Calculated properties

crystal; case; functional; remark; ¹⁷O NMR quadrupolar coupling parameter C_Q [MHz]; asymmetry parameter of the nuclear quadrupole interaction
InGaZnO₄ (amorphous, low density, 4.75 g/cm³); "O atom (bonded to 1 In, 1 Ga and 1 Zn; 3.27 Å from the defect) at interstitial H (charge -1; as a hydroxyl; nearest metals Zn at 2.5 Å, In at 2.7 Å, In at 2.7 Å, Ga at 2.9 Å and Ga at 3.6 Å)"; r2SCAN meta-GGA; "such values missed their lab check; a learned potential made the glass; it may ionize in a larger cell; metals trap two of the electrons, and in HSE06 such forms are almost never as stable as charge +1"; -3.93; 0.26